Simulation summary

| formula | symmetry | case | theory | work function [eV] | observed |
|---|---|---|---|---|---|
| Na2Sr2N | P-3m1 | (0001) surface | r²SCAN | 3.37 | - |
| Tm$_5$S$_7$ | C2/m, monoclinic | (31$\bar{1}$) facet | r2SCAN+rVV10 | 2.90 | - |
| Ir$_2$Pt$_6$BeSi$_3$ | Cmmm, orthorhombic | (010) facet | r²SCAN | 5.09 | - |
| Ca$_3$AgSn$_3$ | C2/m, monoclinic | (10$\bar{1}$) facet | r²SCAN | 3.28 | - |
| Pt$_2$Ag$_5$H$_4$ | P4/mmm, tetragonal | (001) facet | r2SCAN+D4 | 4.58 | - |
| Zr$_6$RuOs$_2$ | I4/mcm, tetragonal | (213) facet | r²SCAN | 3.89 | - |
| Sr$_2$N (strontium subnitride) | R$\bar{3}$m, rhombohedral | (0001) facet | r²SCAN | 3.32 | - |
| K$_3$La$_2$O$_4$ | P$\bar{3}$m1, trigonal | (01$\bar{1}$4) facet | r²SCAN | 1.86 | - |
| YBiTe | P4/nmm, tetragonal | (110) facet | r2SCAN+rVV10 | 4.04 | - |
| ZrTi$_3$ | P6/mmm, hexagonal | (20$\bar{2}$1) facet | r²SCAN | 3.81 | - |
| V2Mo3 | R-3m | (0001) surface | r²SCAN | 3.91 | - |
| Na$_3$VMn$_6$Ga$_2$As$_8$ | P$\bar{3}$m1, trigonal | (10$\bar{1}$0) facet | r²SCAN | 3.25 | - |
| Pd$_5$Cu$_2$In$_2$ | Cmcm, orthorhombic | (001) facet | r²SCAN | 4.55 | - |
| orthorhombic chromium monoboride | - | (111) facet, treated as non-magnetic | GGA-PBEsol | 5.14 | CrB (Cmcm): work function = 3.03 eV (298 K) |
| Ti$_2$NbC$_3$ | P$\bar{3}$m1, trigonal | (01$\bar{1}$2) facet | r²SCAN | 3.93 | - |
| Co$_2$MnGe | Fm$\bar{3}$m, cubic | (110) facet | r²SCAN | 4.63 | - |
| TiTaRe$_2$ | R$\bar{3}$m, rhombohedral | (0001) facet | GGA-PBEsol | 4.07 | - |
| TiRu$_4$Si$_3$ | I4$_1$/amd, tetragonal | (102) facet | r²SCAN | 4.76 | - |
| LiMnCuAl | F$\bar{4}$3m, cubic | (210) facet | r²SCAN | 3.76 | - |
| Ba$_4$Tc$_6$O$_{19}$ | I23, cubic | (100) facet | r²SCAN | 4.53 | - |
| W$_3$Mo | Pm$\bar{3}$n, cubic | (111) facet | r2SCAN+rVV10 | 4.38 | - |
| Ga (gallium) | Pnnm, orthorhombic | (100) facet | GGA-PBEsol | 4.09 | Ga (Cmce): work function = 4.1 eV |
| BaCu$_2$Zn$_9$ | I4$_1$/amd, tetragonal | (210) facet | r²SCAN | 3.46 | - |
| YReB$_2$ | Pnma, orthorhombic | (100) facet | r²SCAN | 2.68 | - |